Relaxed structures from a DFT study of the reaction O-H* + O-Zr(C5H5)(NMe2)2* → (O)2Zr(C5H5)(NMe2)* + HNMe2 (later ligand exchange; following O-H* + ZrCp(NMe2)3 → O-Zr(C5H5)(NMe2)2* + HNMe2; the grafted Zr is bonded to two O and one OH of the surface) on hydroxylated monoclinic HfO2(001), with 7.6 bridging OH per nm²

They can include metastable forms, forms that only their symmetry keeps from distorting, and reference structures, such as a clean host or a free molecule. Many lattices were held, and may come from another functional. Learned potentials proposed many of the starting structures, and made any amorphous part.

A slab (9 C, 32 H, 32 Hf, 2 N, 72 O and 1 Zr atoms), relaxed in r2SCAN+rVV10 with the first 36 atoms held:
148
Lattice="10.179 0 0 0 10.3684 0 0 0 27.5" pbc="T T F"
H 3.292 1.962 6
H 8.381 1.962 6.001
H 3.289 7.146 6
H 8.379 7.145 6
O 3.831 1.323 6.473
O 8.92 1.323 6.473
O 3.829 6.508 6.472
O 8.919 6.507 6.472
H 0.565 0.193 6.641
H 5.654 0.192 6.641
H 0.564 5.377 6.64
H 5.653 5.374 6.643
O 4.339 3.886 6.775
O 9.429 3.885 6.775
O 4.34 9.069 6.774
O 9.429 9.069 6.774
O 1.188 0.791 7.1
O 6.277 0.791 7.099
O 1.187 5.975 7.099
O 6.276 5.973 7.1
Hf 2.993 4.966 7.691
Hf 8.083 4.966 7.691
Hf 2.994 10.15 7.691
Hf 8.083 10.15 7.691
Hf 5.069 2.405 7.925
Hf 10.159 2.406 7.924
Hf 5.069 7.59 7.924
Hf 10.158 7.59 7.924
O 1.733 3.438 8.218
O 6.823 3.437 8.218
O 1.733 8.621 8.218
O 6.823 8.621 8.218
O 3.591 1.225 9.029
O 8.681 1.225 9.029
O 3.591 6.409 9.028
O 8.681 6.409 9.028
O 4.034 3.886 9.306
O 9.122 3.888 9.306
O 4.032 9.07 9.31
O 9.121 9.073 9.312
O 0.81 1.649 9.836
O 5.908 1.634 9.819
O 0.811 6.834 9.829
O 5.905 6.823 9.821
Hf 2.464 2.773 10.197
Hf 7.55 2.772 10.193
Hf 2.459 7.96 10.2
Hf 7.551 7.954 10.196
Hf 4.695 5.403 10.649
Hf 9.786 5.404 10.649
Hf 4.696 0.218 10.65
Hf 9.79 0.216 10.657
O 1.301 4.268 10.932
O 6.381 4.256 10.94
O 1.3 9.45 10.945
O 6.377 9.428 10.958
O 3.13 1.326 11.592
O 8.218 1.331 11.597
O 3.126 6.515 11.594
O 8.22 6.515 11.587
O 3.619 3.84 11.865
O 8.708 3.845 11.86
O 3.617 9.029 11.879
O 8.705 9.025 11.879
O 0.351 0.891 12.54
O 5.467 0.922 12.501
O 0.355 6.081 12.529
O 5.457 6.109 12.513
Hf 2.052 4.944 12.807
Hf 7.142 4.955 12.808
Hf 2.058 10.138 12.831
Hf 7.141 10.137 12.811
Hf 4.28 2.385 13.261
Hf 9.369 2.412 13.253
Hf 4.273 7.581 13.265
Hf 9.369 7.578 13.272
O 0.873 3.483 13.592
O 5.94 3.518 13.629
O 0.87 8.68 13.617
O 5.914 8.74 13.662
O 7.801 6.456 14.143
O 2.724 1.281 14.158
O 7.797 1.286 14.17
O 2.702 6.461 14.16
O 3.173 3.939 14.427
O 8.253 3.939 14.416
O 8.247 9.125 14.446
O 3.181 9.131 14.464
O 5.021 1.72 15.216
O 4.985 6.919 15.223
O 10.067 1.774 15.25
O 10.084 6.945 15.263
Hf 1.693 2.715 15.511
Hf 6.751 2.768 15.508
Hf 1.678 7.942 15.536
Hf 6.671 8.022 15.566
Hf 8.863 0.219 15.743
Hf 3.742 5.39 15.766
Hf 8.808 5.424 15.763
Hf 3.822 0.152 15.855
O 0.45 4.379 16.294
O 5.594 4.42 16.294
O 0.471 9.598 16.278
O 5.549 9.526 16.5
O 2.327 1.198 16.666
O 7.472 1.25 16.729
H 1.088 5.024 16.67
H 6.204 5.055 16.73
O 2.385 6.448 16.707
O 7.474 6.523 16.686
H 1.117 10.253 16.655
O 2.939 3.785 16.9
O 8.005 3.835 16.967
O 2.859 8.992 17.02
O 7.993 9.068 17.004
H 8.638 3.217 17.35
H 4.511 2.327 17.531
H 3.367 8.345 17.52
H 8.514 8.407 17.477
H 2.913 3.605 17.844
H 5.073 7.452 17.761
C 4.873 1.868 18.439
Zr 6.624 10.283 18.387
H 3.372 0.265 18.846
C 5.327 7.346 18.821
H 10.109 1.466 18.885
H 6.645 3.123 18.904
H 5.777 6.346 18.946
H 0.125 9.364 18.896
C 4.261 0.803 19.147
C 5.99 2.311 19.187
N 8.526 0.11 19.302
N 6.21 8.4 19.254
H 8.583 2.215 19.401
H 4.375 7.342 19.392
H 8.898 8.406 19.44
C 9.229 1.348 19.552
C 9.418 9.363 19.556
C 5.005 0.59 20.326
C 6.069 1.518 20.352
H 9.623 1.403 20.582
H 9.799 9.388 20.592
C 6.53 8.189 20.654
H 7.089 7.25 20.802
H 6.821 1.595 21.125
H 7.141 9.005 21.05
H 4.802 10.203 21.071
H 5.62 8.115 21.278

A slab (9 C, 32 H, 32 Hf, 2 N, 72 O and 1 Zr atoms), relaxed in r2SCAN+rVV10 with the first 36 atoms held:
148
Lattice="10.179 0 0 0 10.3684 0 0 0 27.5" pbc="T T F"
H 3.292 1.962 6
H 8.381 1.962 6.001
H 3.289 7.146 6
H 8.379 7.145 6
O 3.831 1.323 6.473
O 8.92 1.323 6.473
O 3.829 6.508 6.472
O 8.919 6.507 6.472
H 0.565 0.193 6.641
H 5.654 0.192 6.641
H 0.564 5.377 6.64
H 5.653 5.374 6.643
O 4.339 3.886 6.775
O 9.429 3.885 6.775
O 4.34 9.069 6.774
O 9.429 9.069 6.774
O 1.188 0.791 7.1
O 6.277 0.791 7.099
O 1.187 5.975 7.099
O 6.276 5.973 7.1
Hf 2.993 4.966 7.691
Hf 8.083 4.966 7.691
Hf 2.994 10.15 7.691
Hf 8.083 10.15 7.691
Hf 5.069 2.405 7.925
Hf 10.159 2.406 7.924
Hf 5.069 7.59 7.924
Hf 10.158 7.59 7.924
O 1.733 3.438 8.218
O 6.823 3.437 8.218
O 1.733 8.621 8.218
O 6.823 8.621 8.218
O 3.591 1.225 9.029
O 8.681 1.225 9.029
O 3.591 6.409 9.028
O 8.681 6.409 9.028
O 4.037 3.887 9.304
O 9.119 3.888 9.314
O 4.034 9.072 9.302
O 9.124 9.072 9.304
O 0.812 1.647 9.83
O 5.897 1.653 9.831
O 0.807 6.83 9.834
O 5.904 6.833 9.832
Hf 2.465 2.772 10.193
Hf 7.547 2.778 10.203
Hf 2.463 7.954 10.189
Hf 7.557 7.957 10.197
Hf 4.693 0.218 10.646
Hf 9.785 0.219 10.649
Hf 4.711 5.396 10.652
Hf 9.781 5.4 10.657
O 1.294 4.262 10.929
O 1.295 9.45 10.929
O 6.394 9.459 10.919
O 6.4 4.268 10.954
O 3.122 1.327 11.594
O 8.213 1.33 11.596
O 3.135 6.509 11.585
O 8.211 6.51 11.616
O 3.622 3.835 11.855
O 8.708 3.841 11.892
O 3.612 9.025 11.851
O 8.711 9.01 11.858
O 0.342 0.895 12.532
O 5.448 0.905 12.516
O 0.352 6.074 12.529
O 5.455 6.081 12.53
Hf 2.047 4.936 12.796
Hf 2.039 10.126 12.799
Hf 7.156 10.152 12.782
Hf 7.166 4.962 12.852
Hf 4.268 7.574 13.235
Hf 4.282 2.397 13.257
Hf 9.363 2.402 13.291
Hf 9.366 7.564 13.278
O 0.859 3.488 13.604
O 5.964 3.501 13.608
O 0.858 8.664 13.596
O 5.942 8.704 13.569
O 2.694 6.452 14.13
O 2.695 1.271 14.152
O 7.78 1.285 14.173
O 7.796 6.483 14.227
O 3.162 3.927 14.4
O 3.165 9.123 14.413
O 8.263 9.149 14.394
O 8.284 3.989 14.496
O 4.973 1.775 15.246
O 4.992 6.949 15.192
O 10.064 1.738 15.265
O 10.085 6.931 15.291
Hf 6.731 7.999 15.436
Hf 1.662 2.745 15.507
Hf 6.76 2.764 15.513
Hf 1.681 7.946 15.509
Hf 3.754 5.393 15.724
Hf 3.716 0.228 15.762
Hf 8.802 0.182 15.8
Hf 8.85 5.437 15.97
O 0.464 4.331 16.305
O 5.55 4.409 16.297
O 0.475 9.575 16.26
O 5.532 9.616 16.272
O 2.389 1.317 16.715
O 7.424 1.268 16.708
H 6.16 5.053 16.719
O 2.51 6.538 16.668
H 6.176 10.261 16.65
O 7.31 6.512 16.754
H 1.072 10.172 16.753
H 1.053 4.833 16.895
O 7.954 8.957 16.927
O 7.923 3.81 17.005
O 2.887 3.877 16.962
O 2.875 9.074 16.987
H 3.416 3.221 17.425
H 8.433 3.149 17.482
H 3.385 8.408 17.457
H 4.812 7.15 17.918
H 9.131 0.443 18.309
H 0.821 7.419 18.26
N 9.395 6.029 18.442
H 1.337 5.745 18.51
Zr 7.933 7.708 18.524
C 0.574 6.489 18.772
C 5.389 7.252 18.828
H 0.578 0.035 18.947
H 9.862 4.037 19.027
C 9.676 0.024 19.163
H 8.152 4.484 19.218
H 5.991 5.152 19.237
H 5.377 9.454 19.187
C 9.171 4.854 19.296
C 6.019 6.197 19.518
C 5.693 8.464 19.49
N 9.179 9.08 19.496
H 0.676 6.666 19.851
H 9.507 0.733 19.992
H 9.376 5.098 20.35
C 6.703 6.752 20.626
C 6.497 8.15 20.613
C 9.621 8.727 20.831
H 0.542 8.724 20.908
H 9.281 7.726 21.118
H 6.896 8.862 21.32
H 7.279 6.199 21.356
H 9.245 9.436 21.589

A slab (9 C, 32 H, 32 Hf, 2 N, 72 O and 1 Zr atoms), relaxed in r2SCAN+rVV10 with the first 36 atoms held:
148
Lattice="10.179 0 0 0 10.3684 0 0 0 27.5" pbc="T T F"
H 3.292 1.962 6
H 8.381 1.962 6.001
H 3.289 7.146 6
H 8.379 7.145 6
O 3.831 1.323 6.473
O 8.92 1.323 6.473
O 3.829 6.508 6.472
O 8.919 6.507 6.472
H 0.565 0.193 6.641
H 5.654 0.192 6.641
H 0.564 5.377 6.64
H 5.653 5.374 6.643
O 4.339 3.886 6.775
O 9.429 3.885 6.775
O 4.34 9.069 6.774
O 9.429 9.069 6.774
O 1.188 0.791 7.1
O 6.277 0.791 7.099
O 1.187 5.975 7.099
O 6.276 5.973 7.1
Hf 2.993 4.966 7.691
Hf 8.083 4.966 7.691
Hf 2.994 10.15 7.691
Hf 8.083 10.15 7.691
Hf 5.069 2.405 7.925
Hf 10.159 2.406 7.924
Hf 5.069 7.59 7.924
Hf 10.158 7.59 7.924
O 1.733 3.438 8.218
O 6.823 3.437 8.218
O 1.733 8.621 8.218
O 6.823 8.621 8.218
O 3.591 1.225 9.029
O 8.681 1.225 9.029
O 3.591 6.409 9.028
O 8.681 6.409 9.028
O 4.031 3.888 9.313
O 9.126 3.887 9.303
O 4.035 9.072 9.303
O 9.124 9.073 9.302
O 5.9 1.648 9.832
O 0.806 1.656 9.835
O 0.813 6.835 9.833
O 5.896 6.832 9.837
Hf 2.459 2.778 10.203
Hf 7.555 2.771 10.192
Hf 2.467 7.958 10.197
Hf 7.554 7.954 10.19
Hf 4.695 0.218 10.65
Hf 9.784 0.218 10.647
Hf 4.692 5.4 10.656
Hf 9.801 5.395 10.652
O 1.315 4.271 10.949
O 6.385 4.263 10.929
O 1.308 9.463 10.917
O 6.387 9.452 10.927
O 3.124 1.33 11.597
O 8.212 1.327 11.593
O 3.122 6.51 11.615
O 8.225 6.508 11.583
O 8.702 9.024 11.849
O 3.622 3.837 11.889
O 8.713 3.836 11.853
O 3.622 9.01 11.857
O 0.354 0.897 12.526
O 5.431 0.89 12.537
O 0.363 6.071 12.532
O 5.438 6.068 12.534
Hf 7.137 4.937 12.796
Hf 2.079 4.961 12.848
Hf 7.131 10.126 12.798
Hf 2.067 10.15 12.785
Hf 9.362 7.573 13.233
Hf 4.278 2.402 13.292
Hf 9.374 2.404 13.253
Hf 4.273 7.564 13.277
O 0.884 3.493 13.599
O 5.961 3.474 13.604
O 0.864 8.686 13.558
O 5.954 8.656 13.591
O 7.79 6.458 14.125
O 2.698 1.284 14.175
O 7.79 1.274 14.151
O 2.702 6.478 14.227
O 8.256 3.937 14.399
O 3.175 9.148 14.393
O 8.262 9.122 14.409
O 3.201 3.988 14.487
O 10.068 6.957 15.208
O 4.982 1.738 15.28
O 10.053 1.802 15.25
O 4.983 6.941 15.285
Hf 1.64 7.997 15.443
Hf 6.759 2.742 15.517
Hf 1.676 2.766 15.508
Hf 6.772 7.924 15.499
Hf 8.826 0.224 15.739
Hf 8.837 5.391 15.734
Hf 3.718 0.174 15.802
Hf 3.765 5.431 15.96
O 0.488 9.663 16.214
O 0.473 4.416 16.292
O 5.579 4.358 16.287
O 5.572 9.571 16.272
O 7.473 6.433 16.642
H 6.195 10.242 16.632
H 1.128 10.321 16.587
O 2.332 1.264 16.705
O 7.476 1.275 16.715
H 6.198 4.978 16.73
H 1.081 5.069 16.702
O 2.233 6.51 16.759
O 2.878 8.955 16.924
O 8.059 8.986 16.894
O 2.856 3.8 16.987
O 8.015 3.834 16.956
H 8.575 3.177 17.379
H 3.348 3.148 17.493
H 7.908 8.929 17.84
H 9.852 7.471 17.878
H 4.024 0.458 18.322
H 5.967 7.315 18.375
N 4.291 6.015 18.493
Zr 2.863 7.717 18.525
H 6.385 5.608 18.581
C 0.276 7.463 18.78
H 5.665 0.111 18.944
C 5.665 6.387 18.86
H 4.639 3.994 19.058
H 0.714 5.306 19.111
C 4.586 0.044 19.167
H 2.946 4.523 19.203
H 0.449 9.641 19.23
C 3.98 4.84 19.318
C 0.819 6.335 19.431
C 0.67 8.616 19.5
N 4.147 9.075 19.474
H 5.757 6.525 19.946
H 4.391 0.73 20.01
H 4.165 5.057 20.382
C 1.54 6.787 20.562
C 1.442 8.197 20.609
C 4.603 8.708 20.799
H 5.703 8.697 20.87
H 4.259 7.705 21.081
H 2.068 6.161 21.269
H 1.892 8.845 21.346
H 4.235 9.41 21.568

A slab (9 C, 32 H, 32 Hf, 2 N, 72 O and 1 Zr atoms), relaxed in r2SCAN+rVV10 with the first 36 atoms held:
148
Lattice="10.179 0 0 0 10.3684 0 0 0 27.5" pbc="T T F"
H 3.292 1.962 6
H 8.381 1.962 6.001
H 3.289 7.146 6
H 8.379 7.145 6
O 3.831 1.323 6.473
O 8.92 1.324 6.473
O 3.829 6.508 6.472
O 8.919 6.507 6.472
H 0.565 0.193 6.641
H 5.654 0.192 6.641
H 0.564 5.377 6.64
H 5.653 5.374 6.643
O 4.339 3.886 6.775
O 9.429 3.885 6.775
O 4.34 9.07 6.774
O 9.429 9.07 6.774
O 1.188 0.791 7.1
O 6.277 0.791 7.099
O 1.187 5.975 7.099
O 6.276 5.973 7.1
Hf 2.993 4.966 7.691
Hf 8.083 4.966 7.691
Hf 2.994 10.15 7.691
Hf 8.083 10.15 7.691
Hf 5.069 2.406 7.925
Hf 10.158 2.406 7.924
Hf 5.069 7.59 7.924
Hf 10.158 7.59 7.924
O 1.733 3.438 8.218
O 6.823 3.437 8.218
O 1.733 8.621 8.218
O 6.823 8.621 8.218
O 3.591 1.225 9.029
O 8.681 1.225 9.029
O 3.592 6.409 9.028
O 8.681 6.409 9.028
O 4.035 3.886 9.3
O 9.123 3.888 9.298
O 4.035 9.07 9.312
O 9.123 9.074 9.314
O 5.905 1.638 9.828
O 0.805 1.654 9.845
O 0.807 6.84 9.836
O 5.902 6.83 9.821
Hf 2.467 2.77 10.191
Hf 7.556 2.766 10.187
Hf 2.457 7.967 10.202
Hf 7.549 7.957 10.197
Hf 4.689 5.405 10.642
Hf 9.783 5.402 10.643
Hf 4.708 0.211 10.657
Hf 9.799 0.21 10.665
O 1.296 4.267 10.924
O 6.379 4.259 10.921
O 1.315 9.466 10.943
O 6.394 9.439 10.96
O 3.134 1.32 11.594
O 8.217 1.321 11.607
O 3.116 6.514 11.595
O 8.215 6.512 11.581
O 3.609 3.834 11.848
O 8.701 3.826 11.835
O 3.625 9.029 11.883
O 8.715 9.023 11.883
O 5.461 0.9 12.527
O 0.331 6.058 12.536
O 5.448 6.104 12.499
O 0.344 0.866 12.569
Hf 2.038 4.939 12.795
Hf 7.138 4.958 12.771
Hf 7.16 10.137 12.837
Hf 2.079 10.138 12.857
Hf 4.245 2.369 13.244
Hf 9.352 2.395 13.247
Hf 4.26 7.578 13.26
Hf 9.389 7.599 13.271
O 0.844 3.48 13.595
O 5.918 3.514 13.598
O 0.938 8.613 13.566
O 5.948 8.688 13.624
O 7.812 6.461 14.129
O 2.685 1.303 14.155
O 7.788 1.299 14.195
O 2.698 6.45 14.155
O 3.148 3.934 14.392
O 8.242 3.955 14.356
O 3.229 9.151 14.505
O 8.28 9.154 14.471
O 4.956 1.754 15.221
O 4.998 6.844 15.187
O 9.998 1.826 15.311
O 10.088 6.952 15.27
Hf 6.721 2.757 15.429
Hf 1.669 2.708 15.492
Hf 1.715 7.93 15.506
Hf 6.701 7.915 15.468
Hf 8.839 5.389 15.714
Hf 3.737 5.342 15.752
Hf 8.878 0.242 15.889
Hf 3.865 0.2 16.013
O 0.518 9.593 16.117
O 0.483 4.392 16.298
O 5.588 4.4 16.299
O 5.561 9.336 16.474
H 1.146 10.286 16.488
O 2.222 1.157 16.638
H 6.233 5.078 16.626
O 7.192 1.155 16.669
H 1.109 5.034 16.704
O 2.405 6.414 16.703
O 7.452 6.397 16.67
O 2.951 3.725 16.94
O 8.041 3.749 16.865
O 7.969 8.879 16.954
H 8.784 3.178 17.09
O 2.861 8.948 17.061
H 3.534 3.058 17.32
H 3.417 8.243 17.412
H 8.509 8.201 17.374
H 5.707 2.857 17.95
N 4.67 0.969 18.204
Zr 6.634 10.14 18.161
N 8.997 0.419 18.278
H 10.01 8.914 18.469
H 10.161 2.19 18.588
C 5.449 2.102 18.695
H 8.394 2.42 18.657
H 5.946 7.02 18.694
H 0.844 10.325 18.679
H 2.941 10.292 18.843
C 9.204 1.732 18.894
C 10.019 9.926 18.878
H 2.839 1.665 19.011
C 3.514 0.808 19.11
H 6.441 1.806 19.15
C 6.148 7.872 19.33
H 4.948 2.604 19.53
H 8.363 7.768 19.533
H 4.144 8.753 19.699
C 7.436 8.277 19.755
C 5.213 8.785 19.848
H 9.243 1.651 19.994
H 9.911 9.856 19.971
H 3.814 0.735 20.162
C 7.295 9.44 20.54
C 5.923 9.761 20.593
H 8.094 9.995 21.013
H 5.499 0.225 21.135

A slab (9 C, 32 H, 32 Hf, 2 N, 72 O and 1 Zr atoms), relaxed in r2SCAN+rVV10 with the first 36 atoms held:
148
Lattice="10.179 0 0 0 10.3684 0 0 0 27.5" pbc="T T F"
H 3.292 1.962 6
H 8.381 1.962 6.001
H 3.289 7.146 6
H 8.379 7.145 6
O 3.831 1.323 6.473
O 8.92 1.324 6.473
O 3.829 6.508 6.472
O 8.919 6.507 6.472
H 0.565 0.193 6.641
H 5.654 0.192 6.641
H 0.564 5.377 6.64
H 5.653 5.374 6.643
O 4.339 3.886 6.775
O 9.429 3.885 6.775
O 4.34 9.07 6.774
O 9.429 9.07 6.774
O 1.188 0.791 7.1
O 6.277 0.791 7.099
O 1.187 5.975 7.099
O 6.276 5.973 7.1
Hf 2.993 4.966 7.691
Hf 8.083 4.966 7.691
Hf 2.994 10.15 7.691
Hf 8.083 10.15 7.691
Hf 5.069 2.406 7.925
Hf 10.158 2.406 7.924
Hf 5.069 7.59 7.924
Hf 10.158 7.59 7.924
O 1.733 3.438 8.218
O 6.823 3.437 8.218
O 1.733 8.621 8.218
O 6.823 8.621 8.218
O 3.591 1.225 9.029
O 8.681 1.225 9.029
O 3.592 6.409 9.028
O 8.681 6.409 9.028
O 4.035 3.887 9.304
O 9.121 3.886 9.304
O 4.036 9.07 9.307
O 9.123 9.075 9.304
O 5.906 1.638 9.825
O 0.805 1.657 9.843
O 0.807 6.839 9.841
O 5.902 6.827 9.824
Hf 2.468 2.768 10.193
Hf 7.553 2.77 10.195
Hf 2.462 7.961 10.199
Hf 7.551 7.959 10.193
Hf 4.691 5.405 10.647
Hf 9.787 5.395 10.648
Hf 4.704 0.213 10.656
Hf 9.79 0.215 10.654
O 1.302 4.264 10.926
O 6.382 4.261 10.933
O 1.313 9.472 10.921
O 6.386 9.435 10.958
O 3.126 1.321 11.599
O 8.216 1.325 11.604
O 3.123 6.511 11.594
O 8.216 6.51 11.588
O 8.711 9.019 11.849
O 3.615 3.834 11.861
O 8.705 3.825 11.857
O 3.623 9.025 11.868
O 5.463 0.914 12.515
O 0.331 6.037 12.539
O 5.458 6.111 12.51
O 0.332 0.865 12.565
Hf 2.042 4.929 12.801
Hf 7.145 4.959 12.788
Hf 2.051 10.124 12.819
Hf 7.171 10.155 12.821
Hf 9.369 7.588 13.248
Hf 4.257 2.371 13.256
Hf 9.358 2.394 13.282
Hf 4.28 7.585 13.26
O 0.924 8.588 13.528
O 0.87 3.465 13.604
O 5.919 3.521 13.603
O 5.926 8.753 13.654
O 2.711 6.44 14.147
O 2.689 1.267 14.168
O 7.788 1.295 14.2
O 7.782 6.483 14.151
O 3.169 3.918 14.428
O 8.242 3.971 14.39
O 3.184 9.121 14.441
O 8.315 9.143 14.398
O 4.973 1.733 15.224
O 4.973 6.933 15.225
O 10.02 1.839 15.327
O 10.076 6.941 15.254
Hf 1.67 2.719 15.525
Hf 6.711 2.792 15.463
Hf 1.685 7.904 15.485
Hf 6.734 8 15.49
Hf 3.756 5.374 15.741
Hf 3.767 0.158 15.833
Hf 8.801 5.422 15.752
Hf 8.879 0.181 15.879
O 0.562 9.621 16.056
O 0.457 4.412 16.312
O 5.595 4.433 16.298
O 5.447 9.49 16.527
H 1.155 10.273 16.516
H 1.099 5.1 16.605
H 6.233 5.13 16.614
O 2.314 1.198 16.693
O 7.289 1.271 16.692
O 2.394 6.419 16.702
O 7.383 6.426 16.688
O 2.96 3.774 16.921
O 8.037 3.801 16.922
O 7.879 9.006 16.853
O 2.814 8.971 17.008
H 8.764 3.189 17.091
H 3.394 8.305 17.388
H 2.66 3.88 17.828
H 4.42 2.195 17.912
H 4.956 7.304 17.971
Zr 6.734 10.202 18.06
N 9.052 0.282 18.284
H 7.204 7.441 18.326
H 9.604 8.616 18.436
H 0.355 1.785 18.561
H 8.841 2.357 18.638
C 4.935 1.638 18.687
H 0.764 9.747 18.675
C 9.509 1.532 18.883
C 9.871 9.585 18.864
H 6.737 2.883 19.04
C 5.327 7.25 18.997
H 3.59 10.262 19.02
N 6.645 7.899 19.062
C 4.494 0.43 19.282
C 6.144 2.019 19.312
H 5.387 6.191 19.285
H 4.615 7.755 19.655
H 9.536 1.468 19.984
H 9.749 9.544 19.961
C 5.436 0.068 20.27
C 6.462 1.048 20.287
C 7.294 7.597 20.346
H 8.276 8.067 20.388
H 7.414 6.515 20.478
H 7.327 1.055 20.938
H 5.368 9.58 20.925
H 6.691 7.975 21.174

A slab (7 C, 25 H, 32 Hf, 1 N, 72 O and 1 Zr atoms), relaxed in r2SCAN+rVV10 with the first 36 atoms held:
138
Lattice="10.179 0 0 0 10.3684 0 0 0 27.5" pbc="T T F"
H 3.292 1.962 6
H 8.381 1.962 6.001
H 3.289 7.146 6
H 8.379 7.145 6
O 3.831 1.323 6.473
O 8.92 1.324 6.473
O 3.829 6.508 6.472
O 8.919 6.507 6.472
H 0.565 0.193 6.641
H 5.654 0.192 6.641
H 0.564 5.377 6.64
H 5.653 5.374 6.643
O 4.339 3.886 6.775
O 9.429 3.885 6.775
O 4.34 9.07 6.774
O 9.429 9.07 6.774
O 1.188 0.791 7.1
O 6.277 0.791 7.099
O 1.187 5.975 7.099
O 6.276 5.973 7.1
Hf 2.993 4.966 7.691
Hf 8.083 4.966 7.691
Hf 2.994 10.15 7.691
Hf 8.083 10.15 7.691
Hf 5.069 2.406 7.925
Hf 10.158 2.406 7.924
Hf 5.069 7.59 7.924
Hf 10.158 7.59 7.924
O 1.733 3.438 8.218
O 6.823 3.437 8.218
O 1.733 8.621 8.218
O 6.823 8.621 8.218
O 3.591 1.225 9.029
O 8.681 1.225 9.029
O 3.592 6.409 9.028
O 8.681 6.409 9.028
O 4.036 3.886 9.303
O 9.12 3.885 9.303
O 4.031 9.071 9.313
O 9.127 9.075 9.301
O 5.904 1.635 9.826
O 0.808 1.655 9.844
O 0.806 6.842 9.836
O 5.908 6.821 9.818
Hf 2.47 2.771 10.195
Hf 7.551 2.767 10.192
Hf 2.457 7.965 10.206
Hf 7.555 7.955 10.187
Hf 4.693 5.407 10.647
Hf 9.788 5.394 10.642
Hf 4.688 0.219 10.657
Hf 9.802 0.209 10.661
O 6.373 4.248 10.944
O 1.309 4.269 10.917
O 6.371 9.432 10.946
O 1.318 9.467 10.946
O 3.121 1.324 11.612
O 8.219 1.326 11.605
O 3.124 6.513 11.592
O 8.216 6.504 11.581
O 8.705 9.012 11.832
O 3.625 3.823 11.859
O 8.699 3.837 11.854
O 3.624 9.035 11.891
O 5.457 0.923 12.516
O 0.351 6.055 12.517
O 5.453 6.113 12.504
O 0.337 0.868 12.573
Hf 2.059 4.943 12.79
Hf 7.132 4.959 12.792
Hf 7.138 10.134 12.787
Hf 2.081 10.143 12.864
Hf 9.383 7.572 13.231
Hf 4.255 2.376 13.281
Hf 9.356 2.402 13.26
Hf 4.279 7.596 13.286
O 0.851 3.485 13.576
O 0.904 8.64 13.562
O 5.917 3.523 13.654
O 5.939 8.73 13.651
O 2.696 6.464 14.147
O 7.805 6.466 14.133
O 2.711 1.302 14.201
O 7.75 1.277 14.199
O 8.301 9.121 14.345
O 3.155 3.946 14.393
O 8.237 3.958 14.402
O 3.197 9.155 14.505
O 5.009 6.879 15.196
O 10.067 6.959 15.238
O 5.021 1.714 15.309
O 10.002 1.82 15.263
Hf 1.644 2.743 15.495
Hf 6.736 2.805 15.488
Hf 1.675 7.947 15.496
Hf 6.749 7.957 15.516
Hf 8.862 0.15 15.693
Hf 3.733 5.388 15.742
Hf 8.811 5.427 15.755
Hf 3.793 0.205 16.046
O 0.494 9.655 16.156
O 0.444 4.411 16.29
O 5.568 4.407 16.326
O 5.49 9.324 16.503
H 1.123 10.357 16.51
O 2.2 1.231 16.703
H 1.083 5.029 16.706
H 6.199 5.087 16.677
O 7.405 6.432 16.682
O 2.395 6.458 16.687
O 7.474 1.284 16.815
O 2.874 3.82 16.896
O 8.012 3.814 16.947
O 7.96 9.087 16.855
O 2.769 8.965 17.038
H 8.669 3.187 17.265
H 3.282 8.247 17.422
H 3.341 3.232 17.494
H 5.039 2.76 18.009
Zr 6.677 10.211 17.979
N 4.61 0.694 18.255
C 4.565 2.075 18.72
H 9.752 0.159 18.949
H 3.522 2.384 18.906
H 2.781 0.02 19.111
H 4.081 9.196 19.149
C 3.863 10.265 19.243
H 8.615 8.146 19.367
C 8.808 10.361 19.455
H 5.081 2.212 19.682
C 8.219 9.098 19.691
H 8.106 2.056 19.932
C 7.945 0.986 19.971
H 4.123 0.195 20.266
C 6.981 9.308 20.341
C 6.817 0.339 20.516
H 6.291 8.539 20.664
H 5.99 0.82 21.017
